{"formula": "gas-phase reaction MoO2Cl2(OMe2) → MoO2Cl2 + Me2O", "xc": "CCSD(T)//PBE0-D3(BJ)", "ΔH_diss(298 K) of the bond [kJ mol⁻¹]": 50.6}
{"formula": "α-quartz SiO2", "sg": "P3221", "case": "C on Si's site next to interstitial O, charge 0, C1 symmetry, atom: the defect's C, with 4 O as neighbours", "xc": "r2SCAN meta-GGA", "highest local vibrational mode (LVM) frequency with only this atom allowed to move [cm^-1]": 1014, "single-atom vibrational frequency along the axis of intermediate stiffness with all other atoms frozen [cm^-1]": 964, "single-atom vibrational frequency in the softest direction with all other atoms frozen [cm^-1]": 942}
{"formula": "Br–Ir pair (neutral atoms, isolated)", "case": "lowest potential curve found, separated-atom asymptote set to zero", "xc": "scalar-relativistic MP2", "remark": "not checked against measurements; lacks spin-orbit coupling, which matters here", "pair potential V(r) at r = 1.8 Å [eV]": 0.749, "pair potential V(r) at r = 2 Å [eV]": -2.137, "pair potential V(r) at r = 2.2 Å [eV]": -3.013}
{"formula": "amorphous InGaZnO4 of low density (4.75 g/cm³)", "case": "In atom (bonded to 5 O; 3.95 Å from the defect) at an O vacancy holding two H (charge 0; as two H on metals; the missing O was bonded to 1 In and 3 Zn; nearest metals Zn at 1.9 Å, In at 2.0 Å, Zn at 2.1 Å, Zn at 2.9 Å and Zn at 3.1 Å)", "xc": "r2SCAN meta-GGA", "remark": "not checked against measurements; a learned potential made the glass; with the core hole its sign may differ", "In 1s XPS binding energy shift (initial-state approximation) referenced to the mean of all In sites in the defect-free film [eV]": 0.15, "initial-state In 1s core-level binding energy shift relative to the same atom in the defect-free structure [eV]": -0.11}
{"formula": "gas-phase dissociative electron attachment e⁻ + Ru(allyl)I → RuI + allyl⁻", "xc": "B2GP-PLYP-D3(BJ)//ωB97X-D3(BJ)", "remark": "not checked against measurements", "thermochemical threshold E_th(0 K) [eV]": 2.81}
{"formula": "the gas-phase reaction [MnI2]2 → 2 MnI2", "xc": "a collision-limit estimate on ωB97M(2)//PBE0-D3(BJ)", "remark": "not checked against measurements; a ground state's spin is unsure", "upper-limit estimate of log10(k_∞ / s⁻¹) at T = 200 °C": 2.0, "upper-limit estimate of log10(k_∞ / s⁻¹) at T = 300 °C": 4.9, "upper-limit estimate of log10(k_∞ / s⁻¹) at T = 400 °C": 6.9}
{"formula": "SiH3OC(CH3)(CHC(CH3)(O)) adsorbed on Co/Si-terminated CoSi2(110)", "xc": "detailed balance with unit sticking on r2SCAN+rVV10//rev-vdW-DF2", "remark": "the same calculation in rev-vdW-DF2 missed its lab check on binding energies; a lower, chelated state may have been missed; some starts fell apart, so it may be short-lived", "log10(k_des/s⁻¹) at 200 °C": -1.9, "log10(k_des/s⁻¹) at 300 °C": 1.8, "log10(k_des/s⁻¹) at 400 °C": 4.3}
{"formula": "zinc-blende boron nitride", "case": "N self-interstitial, charge +1, spin 1, about D2d symmetry, nucleus: N with 1 N at 1.24 Å and 2 B at 1.49 Å, part of the defect and with the most spin, mean of 2 alike", "xc": "r2SCAN on HSE06 geometries", "remark": "in a test radical the isotropic part was over 25% off the all-electron value", "isotropic part of the nitrogen-14 hyperfine tensor [MHz]": 24.5, "b(¹⁴N) in A∥ = a + 2b [MHz]": 18.8}
{"formula": "reactant complex of the gas-phase oxidative addition Rh(C2H4)(acac) + CH3CH2I → Rh(C2H4)(C2H5)(acac)I", "case": "singlet; acac: acetylacetonate", "xc": "ωB97X-D3(BJ)", "length of the C–I bond that is cleaved in the reaction [Å]": 2.13, "Mayer bond order of the reaction's scissile C–I bond": 1.01, "r_Rh–C (bond formed during the reaction) [Å]": 3.60, "Rh-C Mayer bond order (bond formed by the reaction)": 0.00, "r_Rh–I (bond formed during the reaction) [Å]": 2.57, "Rh-I Mayer bond order (bond formed by the reaction)": 0.61}
{"formula": "the reaction CH3CHCH* → CH3CCH* + H* on Mo/Si-terminated tetragonal MoSi2(110)", "xc": "harmonic transition-state theory on rev-vdW-DF2", "remark": "this method missed its lab check on barriers", "log10 of the forward rate constant in s⁻¹ at 200 °C": 11.1, "log10 of the forward rate constant in s⁻¹ at 300 °C": 11.4, "log10 of the forward rate constant in s⁻¹ at 400 °C": 11.6, "log10 of the reverse rate constant in s⁻¹ at 300 °C, per site at unit coverages": 6.6}
{"formula": "single O atom inserted into amorphous TaC", "case": "1.95, 1.96 and 1.99 Å from nearby tantalum atoms, at the highest TS of one cell's lowest-barrier percolating path", "xc": "r2SCAN meta-GGA", "remark": "a learned potential made the glass; no mode is imaginary here, as the unstable one also moves the host", "oxygen vibrational wavenumber in the fixed host (lowest of three modes) [cm^-1]": 62, "vibrational wavenumber of O in the frozen host (intermediate of three modes) [cm^-1]": 596, "highest of the three local vibrational mode (LVM) frequencies of O in the frozen host [cm^-1]": 758}
{"formula": "He–Cs pair (neutral atoms, isolated)", "case": "lowest-energy state found, μ > 0 for Cs(δ+) polarity", "xc": "scalar-relativistic r2SCAN", "net electric dipole at a pair distance of 1.4 Å [D]": 2.31, "net electric dipole at a pair distance of 1.5 Å [D]": 1.80, "net electric dipole at a pair distance of 1.6 Å [D]": 1.22, "net electric dipole at a pair distance of 1.8 Å [D]": 0.12, "net electric dipole at a pair distance of 2 Å [D]": -0.69, "net electric dipole at a pair distance of 2.2 Å [D]": -1.22}